When BaPdZnIn (R3m) (in the BaAuZnIn lattice) is calculated with DFT-PBEsol, the minimum optical phonon frequency ω_min at the Γ point (imaginary modes negative) is 55.87 cm-1.